Calculated properties

| formula | case | theory | remark | result |
|---|---|---|---|---|
| bare In0.5Ga0.5As(110) | recoil ejection of As from the surface, kick along the outward normal to the As atom, which has 2 As-Ga and 1 As-In bonds to the surface and lies 0.18 Å below the highest atom, 1.46 nm² cell at 0 K | r²SCAN molecular dynamics | not checked against measurements; a weaker kick sends it skimming sideways, and might free it in the end | threshold recoil energy 7.39 eV; ratio of the threshold recoil energy to the frozen-atom removal energy 1.34 |
| H/Si(100) at a coverage of 1.7 nm⁻² (substrate initially bare with p(2×2) buckled dimers) | recoil ejection of SiH from the surface, SiH recoiling as a unit along the outward normal, bound to the surface by 3 Si–Si bonds, its Si initially 1.38 Å below the uppermost atom, 1.18 nm² supercell at 0 K | r²SCAN molecular dynamics | this method missed its lab check on differences between elements' cohesive energies; a weaker kick sends it skimming sideways, and might free it in the end | threshold recoil energy 9.10 eV; ratio of the threshold recoil energy to the frozen-atom removal energy 1.32 |
| Cl/Ge(100) at a coverage of 3.1 nm⁻² (substrate initially bare with p(2×2) buckled dimers) | recoil ejection of Cl from the surface, PKA: outermost Cl with 1 Cl–Ge bond to the surface, direction: outward normal, cell: 1.28 nm², temperature: 0 K | r²SCAN molecular dynamics | this method missed its lab check on differences between elements' cohesive energies | threshold recoil energy 3.95 eV; ratio of the threshold recoil energy to the frozen-atom removal energy 1.11 |
| hydroxylated (001) surface of monoclinic HfO2 with 7.6 bridging OH per nm² | recoil ejection of Hf from the surface, Hf sitting 1.70 Å below the top atom, 6-fold coordinated to substrate O, kicked straight out along the normal, lateral cell area 1.06 nm², 0 K | r²SCAN molecular dynamics | not checked against measurements; may be off, as the trajectory didn't conserve energy well; it passes close to another atom | threshold recoil energy (at which the Hf leaves as HfO(OH)2) 12.3 eV |
| clean Mo(100) + 5.1 Cl/nm² | recoil ejection of Cl from the surface, outermost Cl atom with 2 Cl-Mo bonds to the surface, recoil along the outward surface normal, 0.79 nm² cell, 0 K | r²SCAN molecular dynamics | this method missed its lab check on differences between elements' cohesive energies; the fragment may still share charge with the slab where its flight was stopped | threshold recoil energy 4.76 eV; ratio of the threshold recoil energy to the frozen-atom removal energy 1.03 |
| clean Al(111) + 4.8 F/nm² | recoil ejection of F from the surface, PKA: outermost F with 1 F–Al bond to the surface, direction: outward normal, cell: 0.83 nm², temperature: 0 K | r²SCAN molecular dynamics | this method missed its lab check on differences between elements' cohesive energies | threshold recoil energy 7.98 eV; ratio of the threshold recoil energy to the frozen-atom removal energy 1.13 |
| a-Si2N2O with 1.7 NH2/nm², 3.4 OH/nm² and 3.4 NH/nm² | recoil ejection of H from the surface, PKA: outermost H with 1 H–N bond to the surface, direction: outward normal, cell: 1.18 nm², temperature: 0 K | r²SCAN molecular dynamics | not checked against measurements; a learned potential made the glass | threshold recoil energy 5.50 eV; ratio of the threshold recoil energy to the frozen-atom removal energy 1.09 |
| bare W(100) | recoil ejection of W from the surface, kick 25° from the outward normal at a random open azimuth to the W atom, which has 9 W-W bonds to the surface and is outermost, 0.80 nm² cell at 0 K | r²SCAN molecular dynamics | this method missed its lab check on differences between elements' cohesive energies; r2SCAN probably overstates the slab's magnetism; the free atom's calculated spin isn't the real one's; a weaker kick sends it skimming sideways, and might free it in the end | threshold recoil energy 13.2 eV; ratio of the threshold recoil energy to the frozen-atom removal energy 1.69 |
| fluorinated m-ZrO2(-111) (18.0 F/nm²) | recoil ejection of ZrF from the surface, ZrF (bridging ligands included) kicked normal to and out of the surface, 3 Zr-O, 3 Zr-F and 1 F-Zr bonds to the surface, Zr lying 2.30 Å below the top atom, 1.33 nm² lateral cell, 0 K | r²SCAN molecular dynamics | not checked against measurements; may be off, as the trajectory didn't conserve energy well; a weaker kick sends it skimming sideways, and might free it in the end; the threshold for a recoil of one of its atoms alone could be quite different | threshold recoil energy (at which the Zr leaves as ZrF2O) 17.0 eV |